PBE gives a V_Cu^× center in copper (27-atom simulation cell) a near-Fermi-level density of states (DOS, window half-width ≈ 0.4 eV) of 0.283 states/eV per atom.

LDA gives monoclinic MgPd2PtN3F3 (space group Pm) a near-Fermi-level density of states (DOS, window half-width ≈ 0.4 eV) of 0.370 states/eV per atom.